cubic FeRhPdZn [F-43m, No. 216], neutral Zn_Pd, 32-atom cell by DFT (r2SCAN) → mean outward displacement of first-shell atoms from the defect site 0.004 Å, greatest distance moved by any host atom 0.025 Å
triclinic Ga5Al2As2Sb5 [P1, No. 1], neutral V_Al (next to 4 Sb), 28-atom cell by DFT (r2SCAN) → mean outward displacement of first-shell atoms from the defect site -0.320 Å, greatest distance moved by any host atom 0.379 Å